Ta4AuAlC2 (space group P-6m2) by DFT (r2SCAN) -> Ta 5d PDOS at EF (states/eV/Ta atom) 0.53, Au 5d PDOS at EF (states/eV/Au atom) 0.13, Al 3p PDOS at EF (states/eV/Al atom) 0.080, C 2p PDOS at EF (states/eV/C atom) 0.048
SrLaAl₄ (space group F-43m) by DFT (r2SCAN) -> Sr 4d PDOS at EF (states/eV/Sr atom) 0.49, La 5d PDOS at EF (states/eV/La atom) 0.82, La 4f PDOS at EF (states/eV/La atom) 0.10, Al 3p PDOS at EF (states/eV/Al atom) 0.35
Cu₂RhBr₆ (space group C2/m) by r2SCAN+U+rVV10 -> Cu 3d PDOS at EF (states/eV/Cu atom) 1.10, Rh 4d PDOS at EF (states/eV/Rh atom) 0.17, Br 4p PDOS at EF (states/eV/Br atom) 0.35
CaMg14Hf (space group P4/mmm) by DFT (r2SCAN) -> Ca 3d PDOS at EF (states/eV/Ca atom) 0.75, Hf 5d PDOS at EF (states/eV/Hf atom) 1.94
Ti₄RhIn₃ (space group P4/mmm) by DFT (r2SCAN) -> Ti 3d PDOS at EF (states/eV/Ti atom) 1.29, Rh 4d PDOS at EF (states/eV/Rh atom) 0.40, In 5s PDOS at EF (states/eV/In atom) 0.022, In 5p PDOS at EF (states/eV/In atom) 0.11
NbRh₂Pd₂ (space group Cmcm) by DFT (r2SCAN) -> Nb 4d PDOS at EF (states/eV/Nb atom) 0.33, Rh 4d PDOS at EF (states/eV/Rh atom) 0.94, Pd 4d PDOS at EF (states/eV/Pd atom) 0.57
La₂ZnInSe₅ (space group Cmc2₁) by r2SCAN+rVV10 -> La 5d PDOS at EF (states/eV/La atom) 0.32, La 4f PDOS at EF (states/eV/La atom) 0.10, Zn 3d PDOS at EF (states/eV/Zn atom) 0.002, In 5s PDOS at EF (states/eV/In atom) 1.10, In 5p PDOS at EF (states/eV/In atom) 0.070, Se 4p PDOS at EF (states/eV/Se atom) 0.21
Y₄C₂Te (space group Cmcm) by DFT (r2SCAN) -> Y 4d PDOS at EF (states/eV/Y atom) 0.53, C 2p PDOS at EF (states/eV/C atom) 0.078, Te 5s PDOS at EF (states/eV/Te atom) 0.006, Te 5p PDOS at EF (states/eV/Te atom) 0.020
VNiRuGa (space group F-43m) by DFT (r2SCAN) -> V 3d PDOS at EF (states/eV/V atom) 0.33, Ni 3d PDOS at EF (states/eV/Ni atom) 0.067, Ru 4d PDOS at EF (states/eV/Ru atom) 0.15, Ga 4s PDOS at EF (states/eV/Ga atom) 0.001, Ga 4p PDOS at EF (states/eV/Ga atom) 0.067
MoCrMnGa (space group F-43m) by DFT (r2SCAN) -> Mo 4d PDOS at EF (states/eV/Mo atom) 1.01, Cr 3d PDOS at EF (states/eV/Cr atom) 0.96, Mn 3d PDOS at EF (states/eV/Mn atom) 0.87, Ga 4s PDOS at EF (states/eV/Ga atom) 0.031, Ga 4p PDOS at EF (states/eV/Ga atom) 0.39
Ta₅Al₄ (space group P6₃/mcm) by DFT (r2SCAN) -> Ta 5d PDOS at EF (states/eV/Ta atom) 0.48, Al 3p PDOS at EF (states/eV/Al atom) 0.098
HfNb₃B₄ (space group Pmm2) by DFT (r2SCAN) -> Hf 5d PDOS at EF (states/eV/Hf atom) 0.29, Nb 4d PDOS at EF (states/eV/Nb atom) 0.44, B 2p PDOS at EF (states/eV/B atom) 0.047